| Compound | Space group | Case | Method | Result |
|---|---|---|---|---|
| AlAg | C2/m, monoclinic | - | PBE+D4 | mean density of states in a window of roughly ±0.2 eV centred on E_F 0.359 states/eV per atom; average band velocity magnitude at E_F 9.364 10⁵ m/s |
| BaPbNb2O6 | P4mm, tetragonal | +2% biaxial (001) strain at constant perpendicular cell length | GGA-PBEsol | mean density of states in a window of roughly ±0.2 eV centred on E_F 0.302 states/eV per atom; mean in-plane stress σ_∥ (positive = tensile) 7.431 GPa |
| MgAl | Fd-3m, cubic | - | r²SCAN | mean density of states in a window of roughly ±0.2 eV centred on E_F 0.410 states/eV per atom; average band velocity magnitude at E_F 10.49 10⁵ m/s |
| TaSe2 | - | isolated sheet | optB88-vdW | mean density of states in a window of roughly ±0.2 eV centred on E_F 0.830 states/eV per atom |
| Zn2PbSn | Pm, monoclinic | in the Zn2PbBi lattice | revPBE | mean density of states in a window of roughly ±0.2 eV centred on E_F 0.440 states/eV per atom; average band velocity magnitude at E_F 10.09 10⁵ m/s |
| La2Lu2Sn3 | P-6m2, hexagonal | at a pressure of 1.5 GPa | GGA-PBE | mean density of states in a window of roughly ±0.2 eV centred on E_F 1.020 states/eV per atom |
| In | P6_3/mmc, hexagonal | - | AM05 | mean density of states in a window of roughly ±0.2 eV centred on E_F 0.440 states/eV per atom |
| PtCuAl2 | P-3m1, trigonal | - | GGA-PBEsol | mean density of states in a window of roughly ±0.2 eV centred on E_F 0.404 states/eV per atom; average band velocity magnitude at E_F 8.494 10⁵ m/s |
| Ba2CuO2Te | P4/mmm, tetragonal | [001] axis strained uniaxially by -0.5% | GGA-PBE | mean density of states in a window of roughly ±0.2 eV centred on E_F 0.403 states/eV per atom; E(ε) − E(0) 0.145 meV atom⁻¹; uniaxial normal stress (compression negative) -0.343 GPa |
| Sc2PCl3 | P4/mmm, tetragonal | - | GGA-PBEsol | mean density of states in a window of roughly ±0.2 eV centred on E_F 0.314 states/eV per atom |
| TaW5 | P2/m, monoclinic | - | DFT-LDA | mean density of states in a window of roughly ±0.2 eV centred on E_F 0.378 states/eV per atom |
| Ti4MoN5 | C2/m, monoclinic | -3% biaxial (001) strain at constant perpendicular cell length | DFT-LDA | mean density of states in a window of roughly ±0.2 eV centred on E_F 0.355 states/eV per atom |